Computed values

r2SCAN molecular dynamics gives the recoil ejection of Sn from the surface of rutile-phase SnO2(110), bare (1.29 nm² slab at 0 K, Sn launched at 16.08 eV along the outward normal from 1.59 Å below the top atom, 5 bonds to substrate O, single run) a rise of the Sn (at 10.17 fs) of 0.51 Å, a rise of the Sn (at 21.6 fs) of 1.05 Å, a rise of the Sn (at 33.82 fs) of 1.58 Å, a rise of the Sn (at 44.66 fs) of 2.03 Å, a rise of the Sn (at 58.66 fs) of 2.57 Å and a rise of the Sn (at 71.81 fs) of 3.01 Å.